Within HSE06 on r2SCAN geometries, a Zn atom (neighbours O at 1.89, 1.95 and 1.97 Å; nearest metal Ga at 2.55 Å; 5.38 Å from the defect) at an O vacancy holding one H (charge 0; as H on metal; the missing O was bonded to 2 Ga and 1 Zn; nearest metals Zn at 1.6 Å, Ga at 1.8 Å, Zn at 3.0 Å, Ga at 3.0 Å and Zn at 3.4 Å) in amorphous Ga-Zn oxide (Ga:Zn = 1:2) (remark: not checked against measurements; a learned potential made the glass; the isotropic part lacks core polarization; this form is never the stable one in HSE06) is found to have an isotropic HFCC of ⁶⁷Zn of 195 MHz, a zinc-67 principal hyperfine parameter A of smallest magnitude of 181 MHz, a ⁶⁷Zn hyperfine tensor eigenvalue of second-largest magnitude of 184 MHz and a zinc-67 principal hyperfine parameter A of largest magnitude of 222 MHz.

A Zn atom (neighbours O at 1.96, 1.97, 1.98 and 2.06 Å; H at 1.85 Å; nearest metal Ga at 2.96 Å; 1.85 Å from the defect) at an O vacancy holding one H (charge 0; as H on metal; the missing O was bonded to 2 Ga and 1 Zn; nearest metals Ga at 1.6 Å, Ga at 1.8 Å, Zn at 2.2 Å, Ga at 2.9 Å and Ga at 3.1 Å) in amorphous Ga-Zn oxide (Ga:Zn = 5:1) was studied in LAK on r2SCAN geometries (remark: not checked against measurements; a learned potential made the glass; it may ionize in a larger cell; the isotropic part lacks core polarization; this form is never the stable one in HSE06), where its isotropic HFCC of ⁶⁷Zn equals 27.8 MHz, its zinc-67 principal hyperfine parameter A of smallest magnitude equals 25.1 MHz, its ⁶⁷Zn hyperfine tensor eigenvalue of second-largest magnitude equals 26.1 MHz and its zinc-67 principal hyperfine parameter A of largest magnitude equals 32.3 MHz.